Calculations on Fe$_{i}$ diffusion in tetragonal Fe$_{2}$MnAl (I4mm) (path: the easiest) with r2SCAN on a learned potential's paths yield a migration barrier of 0.63 eV. Calculations on As$_{i}$ diffusion in bulk 2H-molybdenum disulfide (q = 0, unpaired electrons: 1) with DFT-HSE06 (remark: r2SCAN's barrier changed by -0.16 eV from the smaller supercell to the larger, so it may not be converged in the cell's size; By r2SCAN's final energies the form with 3 unpaired electrons is 0.04 eV lower, but its own barrier failed a test) yield a migration barrier (within the (0 0 1) plane) of 0.19 eV. With RPA+ on r2SCAN's orbitals, we obtain for Ar$_{i}$ diffusion in zinc-blende ZnSe (q = 0) (remark: this method missed its lab check) a migration barrier (in all three dimensions) of 0.59 eV. With RPA+ on r2SCAN's orbitals, we obtain for O$_{i}$ diffusion in hexagonal boron nitride (q = -2) (remark: this method missed its lab check) a migration barrier (within the (0 0 1) plane) of 0.41 eV. With CCSD(T) embedded in RPA+, we obtain for Na$_{i}$ diffusion in bixbyite scandium oxide (q = +1) (remark: this method missed its lab check) a migration barrier (in all three dimensions) of 1.61 eV. Calculations on Li migration by the interstitial mechanism in Cu2O (cuprite, charge +1) with DFT-r2SCAN (remark: this method missed its lab check) yield a migration barrier (in all three dimensions) of 0.10 eV. Calculations on V$_{Zn}$ migration in inverse spinel zinc orthostannate (P4$_{1}$22) (ion charge: 2, path: the easiest) with r2SCAN on a learned potential's paths yield a migration barrier of 0.27 eV. With RPA+ on r2SCAN's orbitals, we obtain for Sn$_{i}$ diffusion in wurtzite aluminum nitride (q = 0) (remark: r2SCAN's barrier changed by +0.33 eV from the smaller supercell to the larger, so it may not be converged in the cell's size; this method missed its lab check) a migration barrier (within the (0 0 1) plane) of 1.42 eV. Calculations on Ni migration by the interstitial mechanism in HfO2 (monoclinic, charge 0) with DFT-HSE06 (remark: this method missed its lab check) yield a migration barrier (within the (1 0 0) plane) of 1.85 eV. Calculations on He$_{i}$ diffusion in zinc-blende gallium arsenide (q = 0) with DFT-r2SCAN yield a migration barrier (in all three dimensions) of 0.69 eV. Calculations on Al migration by the vacancy mechanism in AlWO4 (Cmmm) (charge: 3, path: the easiest) with r2SCAN+U on a learned potential's paths yield a migration barrier of 2.01 eV. Calculations on Li migration by the vacancy mechanism in LiBr (rock-salt, charge -1) with RPA+ on r2SCAN's orbitals yield a migration barrier (one hop, over the shortest distance, 3.87 Å) of 0.37 eV.